DFT results

barium lanthanum chromium oxide (BaLa$_2$Cr$_2$O$_7$) (I4/mmm) by r2SCAN+U → number of electrons in occupied 5p states per Ba atom 5.9, occupied Ba 5p band centre relative to the VBM -11.17 eV, number of electrons in occupied 5d states per La atom 1.2, occupied La 5d band centre relative to the VBM -3.48 eV, number of electrons in occupied 4f states per La atom 0.2, occupied La 4f band centre relative to the VBM -2.65 eV
MgSb$_6$S$_8$I$_4$ (P$\bar{1}$) by r2SCAN+rVV10 → convex hull distance ΔE$_{hull}$ 0.0 meV/atom, energy of cohesion 3.08 eV/atom, theoretical density 4.68 g/cm³, E$_{form}$ (SOC) -0.491 eV/atom
rhodium boride (Rh$_2$B) (Pnma) by r2SCAN → absorptive part of the interband relative permittivity at 3 eV 15, absorptive part of the interband relative permittivity at 5 eV 8.8
Sr-Pd-In compound SrPd$_3$In$_3$ (P6$_3$/m) by r2SCAN → shortest Pd–In bond length 2.68 Å, shortest Sr–Pd bond length 3.07 Å